DFT results

At the rev-vdW-DF2 level, PtSSe/ZrS₂ heterobilayer (top/bottom) in AbC/CaB stacking, upper layer Se-Pt-S bottom to top (stacking written from the bottom layer up, anion sites capitalized, lattice mismatch fully accommodated by strain) (remark: not checked against measurements) shows an electrostatic potential step (vacuum above minus below) of -530.0 mV.
According to optB86b-vdW, a bilayer of BiTeCl (Te-Bi-Cl from the bottom) in AbC AcB stacking (stacking notation starts at the bottom, capitals mark anions) (remark: not checked against measurements) has an electrostatic potential step (vacuum above minus below) of -1964.0 mV, an interlayer shear mode of rigid layers of 12.6 cm-1 and an interlayer breathing mode of rigid layers of 22.9 cm-1.
According to optB86b-vdW, a vertically stacked bilayer of SnSSe over HfSe₂ (SnSSe ordered Se-Sn-S from below) in AbC CbA stacking (stacking written from the bottom layer up, anion sites capitalized, lattice mismatch fully accommodated by strain) (remark: not checked against measurements) has an electrostatic potential step (vacuum above minus below) of -284.8 mV.
At the rev-vdW-DF2 level, a bilayer of GaSe-type Ga2SSe (Se-Ga-Ga-S from the bottom) on SnS2 in AbC BccB stacking (sites lettered from the bottom, anions in capitals, strained to a common lattice) (remark: not checked against measurements) shows an electrostatic potential step (vacuum above minus below) of -132.2 mV, an interlayer shear mode of rigid layers of 16.3 cm-1 and an interlayer breathing mode of rigid layers of 30.6 cm-1.
According to rev-vdW-DF2, a bilayer of GaSe-type Ga2SeTe (Te-Ga-Ga-Se from the bottom) on SnSe2 in AbC AbbA stacking (stacking written from the bottom layer up, anion sites capitalized, lattice mismatch fully accommodated by strain) (remark: not checked against measurements; rough, as the gap is nearly or fully closed) has an electrostatic potential step (vacuum above minus below) of 63.9 mV, an interlayer shear mode of rigid layers of 16.3 cm-1 and an interlayer breathing mode of rigid layers of 24.2 cm-1.
At the optB86b-vdW level, a bilayer of GaSe-type GaInS2 (S-In-Ga-S from the bottom) on PtSe2 in AbC AccA stacking (stacking written from the bottom layer up, anion sites capitalized, lattice mismatch fully accommodated by strain) (remark: not checked against measurements) shows an electrostatic potential step (vacuum above minus below) of 416.9 mV, an interlayer shear mode of rigid layers of 15.9 cm-1 and an interlayer breathing mode of rigid layers of 25.9 cm-1.
According to HSE06-D3(BJ) on r2SCAN+rVV10 geometries, a vertically stacked bilayer of HfSSe over SnS₂ (HfSSe ordered Se-Hf-S from below) in AbC CbA stacking (stacking written from the bottom layer up, anion sites capitalized, lattice mismatch fully accommodated by strain) (remark: not checked against measurements) has an electrostatic potential step (vacuum above minus below) of -18.9 mV.
At the HSE06-D3(BJ) on r2SCAN+rVV10 geometries level, a parallel bilayer of MgCl2 on PtSe2 midway between AbC AbC and AbC BcA stacking (sites lettered from the bottom, anions in capitals, strained to a common lattice) (remark: not checked against measurements) shows an electrostatic potential step (vacuum above minus below) of 124.3 mV.
At the rev-vdW-DF2 level, a parallel bilayer of GaSe-type AlTe in AbbA BccB stacking (stacking notation starts at the bottom, capitals mark anions) (remark: not checked against measurements) shows an electrostatic potential step (vacuum above minus below) of -26.3 mV, an interlayer shear mode of rigid layers of 13.7 cm-1, an interlayer breathing mode of rigid layers of 24.5 cm-1 and a mean electrostatic potential at the upper layer's atoms minus the lower's of -28.9 mV.
According to optB86b-vdW, a bilayer of WSSe (Se-W-S from the bottom) on WSSe (S-W-Se from the bottom) in AbA BcB stacking (at +2% biaxial strain, sites lettered from the bottom, anions in capitals) (remark: not checked against measurements) has an electrostatic potential step (vacuum above minus below) of -45.1 mV, an interlayer shear mode of rigid layers of 15.5 cm-1, an interlayer breathing mode of rigid layers of 26.6 cm-1, a splitting of the top two valence bands at K of 55 meV and a mean electrostatic potential at the upper layer's atoms minus the lower's of -43.6 mV.
According to HSE06-D3(BJ) on r2SCAN+rVV10 geometries, the AbC/AcB structure of antiparallel (AP) bilayer GeI₂ (stacking notation starts at the bottom, capitals mark anions) (remark: not checked against measurements) has an electrostatic potential step (vacuum above minus below) of 5.1 mV.
According to optB86b-vdW, a bilayer of PtSSe (S-Pt-Se from the bottom) on PtSSe (Se-Pt-S from the bottom) in AcB CaB stacking (sites lettered from the bottom, anions in capitals) (remark: not checked against measurements) has an electrostatic potential step (vacuum above minus below) of -97.5 mV, an interlayer shear mode of rigid layers of 19.3 cm-1, an interlayer breathing mode of rigid layers of 29.8 cm-1 and a mean electrostatic potential at the upper layer's atoms minus the lower's of -87.0 mV.
At the rev-vdW-DF2 level, a bilayer of PtSSe (S-Pt-Se from the bottom) on PtS2 in AbC AcB stacking (sites lettered from the bottom, anions in capitals, strained to a common lattice) (remark: not checked against measurements) shows an electrostatic potential step (vacuum above minus below) of 794.2 mV, an interlayer shear mode of rigid layers of 20.2 cm-1 and an interlayer breathing mode of rigid layers of 30.4 cm-1.
According to r2SCAN+rVV10, a bilayer of GaSe-type GaInTe2 (Te-Ga-In-Te from the bottom) in AbbA BccB stacking (sites lettered from the bottom, anions in capitals) (remark: not checked against measurements) has an electrostatic potential step (vacuum above minus below) of -281.1 mV and an electron transfer from the lower layer to the upper of 1.11 ×10¹² cm⁻².
At the rev-vdW-DF2 level, a single GaSe-type AlSe layer on a single PtSe₂ layer in antiparallel orientation and AbC BaaB registry (stacking written from the bottom layer up, anion sites capitalized, lattice mismatch fully accommodated by strain) (remark: not checked against measurements) shows an electrostatic potential step (vacuum above minus below) of 181.1 mV, an interlayer shear mode of rigid layers of 15.5 cm-1 and an interlayer breathing mode of rigid layers of 27.9 cm-1.
At the optB86b-vdW level, a bilayer of BiTeBr (Te-Bi-Br from the bottom) on BiTeBr (Br-Bi-Te from the bottom) in AcB CaB stacking (stacking notation starts at the bottom, capitals mark anions) (remark: not checked against measurements) shows an electrostatic potential step (vacuum above minus below) of -44.4 mV, an interlayer shear mode of rigid layers of 14.0 cm-1, an interlayer breathing mode of rigid layers of 23.4 cm-1 and a mean electrostatic potential at the upper layer's atoms minus the lower's of -45.2 mV.